Simulation summary

Ca2MgNi4Sb3 [P-4m2], neutral Ni on the Sb site (Ni_{Sb}) (4-fold site), 30-atom cell, from the pure elements by MACE-MPA-0 (machine-learned potential) -> energy of formation 2.1 eV
Y2CoNi3Si2Ge2 [I2_12_12_1] by optPBE-vdW -> net magnetization 0.1 μB per atom
Pd5Sn [Cmmm], neutral Pd vacancy (V_{Pd}) (site 3 of 3), 36-atom cell by vdW-DF-cx -> near-Fermi-level density of states (DOS, window half-width ≈ 0.4 eV) 0.758 states/eV per atom
NbMoO4 [I-4m2], neutral Mo vacancy (V_{Mo}), 30-atom cell by HSEsol (remark: doubtful: the run may have ended in a false, metastable or unconverged electronic or spin state) -> near-Fermi-level density of states (DOS, window half-width ≈ 0.4 eV) 0.274 states/eV per atom
Sc8As3PSb4 [I4/mmm] by DFT (PBEsol) -> formation energy from the elements -1.1 eV/atom
Rb2NaMnF6, slab model of the (100) surface, about 12 Å thick, with Br for the outermost F by DFT (PBEsol) -> net magnetization 0.4 μB per atom
MnRh5In4 (110) [P4/mmm], 6.7 Å film by HSE06 hybrid DFT -> calculated band gap 0.0 eV
Sc5InN6 [P2/m], Al substituting for Sc (site 3 of 3), 1 in 10 by DFT (PBEsol) -> calculated largest energy gap near the Fermi level 0.656 eV, calculated highest occupied to lowest unoccupied eigenvalue gap 0.656 eV
Ag2MnAlS4 [I-4] by HSE06 hybrid DFT -> spin polarization near EF 96.96 %, highest spin moment of any atom 4.241 μ_B
YAu3Ga2 (100) [C2/m], 22.9 Å film by r2SCAN meta-GGA -> workfunction 4.5 eV
ZrTiTe4 [P2/m], Co replacing Ti (Co_{Ti}), 1 in 4 by HSE06 hybrid DFT -> near-Fermi-level density of states (DOS, window half-width ≈ 0.4 eV) 0.182 states/eV per atom
InGa2Al2P5 (010) [Cm], 5.9 Å film by r2SCAN meta-GGA -> calculated lowest direct bandgap 1.025 eV
Nb5Ir4Rh [P4/mmm] by r2SCAN meta-GGA -> lattice parameter a 2.860 Å, lattice parameter c 19.30 Å
LiAgGa2S4 [I-4], Pb substituting for Ag, 1 in 4 by LAK (remark: doubtful: it includes the strain energy of another functional's geometry) -> substitution energy 2.2 eV
B2 cobalt aluminide, Ni replacing Al (Ni_{Al}), 1 in 16 by r2SCAN meta-GGA -> near-Fermi-level density of states (DOS, window half-width ≈ 0.4 eV) 0.439 states/eV per atom
Na5HCl4 [I4/mmm], neutral F interstitial, 30-atom cell by PBE0 (remark: doubtful: a hybrid seldom loses a moment, so this one has probably kept a false state from its start) -> calculated largest energy gap near the Fermi level 5.723 eV, calculated highest occupied to lowest unoccupied eigenvalue gap 0.000 eV, M_tot per cell 0.000 μ_B, highest spin moment of any atom 0.256 μ_B